First-principles data

CaIrNiP2 in I-4m2; HSE06; density of states within about 0.2 eV of the Fermi level 0.321 states/eV per atom; elastic constant C11 214.2 GPa; elastic constant C12 73.68 GPa; elastic constant C13 93.75 GPa; elastic constant C33 260.9 GPa; elastic constant C44 86.64 GPa
SrCaSbI in R3m; GGA-PBEsol; volume 35.9 Å³/atom
tetragonal Hf4CoAg in P4/mmm; r²SCAN; net moment 0.17 μB/atom
tetragonal Tl2At3 in I41/amd; GGA-PBEsol; shear modulus (Hill average) 6.62 GPa; Young's modulus (Hill average) 18.03 GPa; elastic constant C11 42.38 GPa; elastic constant C12 16.80 GPa; elastic constant C13 10.04 GPa; elastic constant C33 38.83 GPa